When Sr2PdInO6 (P21/c) is calculated with r2SCAN meta-GGA, the plasma frequency is 1.01 eV, the rms Fermi velocity is 0.92 ×10⁵ m/s, the resistivity times mean free path is 50.5 ×10⁻¹⁶ Ω m², the lowest plasma frequency is 0.89 eV, the highest plasma frequency is 1.11 eV and the resistivity times mean free path along best axis is 43.9 ×10⁻¹⁶ Ω m². We ran r2SCAN meta-GGA on monoclinic GaMn4V (C2/m, No. 12) and found that its nearest neighbours (Mn–Mn) is 2.60 Å, its nearest neighbours (V–Mn) is 2.63 Å and its nearest neighbours (Mn–Ga) is 2.67 Å. We ran GW (G0W0@r²SCAN) on hexagonal gold(III) fluoride (P6122, No. 178) and found that its calculated band gap is 4.57 eV. When Hf2C (Pnma) is calculated with r2SCAN meta-GGA, the reflectance (450 nm) is 35 %, the reflectance (550 nm) is 36 %, the reflectance (633 nm) is 41 % and the reflectance (650 nm) is 43 %.